Simulation summary

Task: estimate the r²SCAN result for the (100) InAlSb2 surface (space group No. 115).
Answer: specific surface energy 0.5 J/m²

Q: What does r²SCAN give for the (311) Mn6CoOs surface (space group No. 65)?
A: The specific surface energy is 2.3 J/m².

Task: estimate the r2SCAN+rVV10 result for the (001) Hg2GeSe4 surface (space group No. 82).
Answer: specific surface energy 0.4 J/m²

Task: estimate the r²SCAN result for the (001) PdCu5Al2 surface (space group No. 115).
Answer: specific surface energy 1.7 J/m²

Task: estimate the r²SCAN result for the (112) surface of Ti2GeH (space group I4/mcm).
Answer: specific surface energy 1.9 J/m²

Task: estimate the r²SCAN result for the (11-20) Ca2Rh12Sb7 surface (space group No. 174).
Answer: specific surface energy 1.4 J/m²

Q: What does r²SCAN give for the (10-14) CeTh3O8 surface (space group No. 166)?
A: The specific surface energy is 0.9 J/m².

Q: What does r²SCAN give for the (11-20) Ga3O3N surface (space group No. 166)?
A: The specific surface energy is 1.8 J/m².

Q: What does r²SCAN give for the (110) surface of CuZn2AlS4 (space group I-4)?
A: The specific surface energy is 0.8 J/m².

Task: estimate the r²SCAN result for the (331) GdAl2 surface (space group No. 227).
Answer: specific surface energy 1.4 J/m²

Task: estimate the r2SCAN+D4 result for the (11-20) rhombohedral GeTe surface.
Answer: specific surface energy 0.5 J/m²

Q: What does r²SCAN give for the (131) surface of Zr4SiC2 (space group Cmcm)?
A: The specific surface energy is 2.0 J/m².

Task: estimate the r2SCAN+rVV10 result for the (101) ZnAlPS surface (space group No. 25) (remark: may be polar).
Answer: specific surface energy 1.1 J/m²

Task: estimate the r²SCAN result for the (100) Sc2Co3Ga5 surface (space group No. 72).
Answer: specific surface energy 1.5 J/m²

Q: What does r²SCAN give for the (10-12) surface of Ta6CN (space group P-31c)?
A: The specific surface energy is 2.7 J/m².

Task: estimate the r²SCAN result for the (001) surface of Ba2MgGe2O7 (space group P-421m).
Answer: specific surface energy 0.9 J/m²